Compound  Case  Theory  Remark  Diffusion barrier [eV]
additional Cl atom in a-Ti₃₅Si₂₂N₄₃  mean of the supercells, without zero-point correction  PBEsol on rescaled r2SCAN geometries  not checked against measurements; a most stable site has a host atom moved to another place, and a lower one may have been missed; the glass itself settled at a site, which makes this unsure; the chain of hops may not join up in DFT; for H in metallic glasses such barriers are mostly above the measured ones; a learned potential made the glass  3.39
additional O atom in a-TiN  in one cell, at the highest saddle of the easiest endless path, with nearby atoms Ti 1.90, Ti 1.95, Ti 1.97, Ti 2.13 Å away, without zero-point energy  r2SCAN meta-GGA  not checked against measurements; a most stable site has a host atom moved to another place, and a lower one may have been missed; for H in metallic glasses such barriers are mostly above the measured ones; a learned potential made the glass  3.47
an extra O atom in amorphous Ti37Al27C36  mean over cells, without zero-point energy  PBEsol on rescaled r2SCAN geometries  not checked against measurements; the glass itself settled at a site, which makes this unsure; a site's energy may be too low, if the glass itself settled; a most stable site has a host atom moved to another place, and a lower one may have been missed; for H in metallic glasses such barriers are mostly above the measured ones; a learned potential made the glass  1.41
an extra N atom in amorphous Ta36Si14N50  in one cell, at the highest saddle of the easiest endless path, with nearby atoms Ta 1.89, Ta 1.99, Ta 2.23 Å away, without zero-point energy  r2SCAN meta-GGA  not checked against measurements; the glass itself settled at a site, which makes this unsure; a saddle's energy may be too low, if the glass itself settled; exchange with the host's own atoms wasn't searched, and may be easier; for H in metallic glasses such barriers are mostly above the measured ones; a learned potential made the glass  2.88
additional C atom in a-Ta₃₆Si₁₄N₅₀  mean of the supercells, without zero-point correction  r2SCAN meta-GGA  not checked against measurements; the glass itself settled at a site, which makes this unsure; for H in metallic glasses such barriers are mostly above the measured ones; a learned potential made the glass  2.88
additional H atom in a-Ni₅₀Zr₅₀  mean of the supercells, without zero-point correction  r2SCAN meta-GGA  this method missed its lab check on diffusion barriers; the glass itself settled at a site, which makes this unsure; for H in metallic glasses such barriers are mostly above the measured ones; a learned potential made the glass  0.72
additional Cl atom in a-Ti₄₂Si₈N₅₀  in one cell, at the highest saddle of the easiest endless path, with nearby atoms Ti 2.24, Ti 2.37, Si 2.44, Ti 2.47, N 2.57 Å away, without zero-point energy  r2SCAN meta-GGA  not checked against measurements; a most stable site has a host atom moved to another place, and a lower one may have been missed; for H in metallic glasses such barriers are mostly above the measured ones; a learned potential made the glass  3.48
additional O atom in a-Ru₇₀Ta₃₀  in one cell, at the highest saddle of the easiest endless path, with nearby atoms Ru 1.99, Ru 2.03, Ru 2.04, Ta 2.16, Ta 2.65 Å away, without zero-point energy  PBEsol on rescaled r2SCAN geometries  not checked against measurements; a most stable site has a host atom moved to another place, and a lower one may have been missed; for H in metallic glasses such barriers are mostly above the measured ones; a learned potential made the glass  2.14
additional F atom in a-Ti₃₅Al₁₅N₅₀  mean of the supercells, without zero-point correction  r2SCAN meta-GGA  not checked against measurements; the glass itself settled at a saddle, which makes this unsure; a most stable site has a host atom moved to another place, and a lower one may have been missed; for H in metallic glasses such barriers are mostly above the measured ones; a learned potential made the glass  2.77
additional O atom in a-Ta₇₅Si₂₅  without zero-point correction, top of the lowest-barrier long-range migration path in one cell, tantalum neighbors at 1.95, 2.00 and 2.07 Å  r2SCAN meta-GGA  not checked against measurements; the glass itself settled at a site, which makes this unsure; for H in metallic glasses such barriers are mostly above the measured ones; a learned potential made the glass  2.02
additional H atom in a-Pd₇₈Cu₆Si₁₆  without zero-point correction, top of the lowest-barrier long-range migration path in one cell, palladium neighbors at 1.70, 1.74 and 1.75 Å  RPBE on rescaled r2SCAN geometries  the same calculation in r2SCAN missed its lab check on diffusion barriers; a lowest site has an imaginary mode, so a lower one may exist; for H in metallic glasses such barriers are mostly above the measured ones; a learned potential made the glass  0.21